DFT results

- K2SO3 [P-3m1]: r²SCAN K phonon band center 124 1/cm, S phonon band center 503 1/cm, O phonon band center 405 1/cm
- orthorhombic strontium cerate: r²SCAN Sr phonon band center 127 1/cm, Ce phonon band center 168 1/cm, O phonon band center 314 1/cm
- samsonite (Ag4MnSb2S6): r²SCAN Ag phonon band center 70 1/cm, Mn phonon band center 128 1/cm, Sb phonon band center 118 1/cm, S phonon band center 228 1/cm
- AgInW2O8 [P2/c]: r²SCAN Ag phonon band center 86 1/cm, In phonon band center 168 1/cm, W phonon band center 192 1/cm, O phonon band center 464 1/cm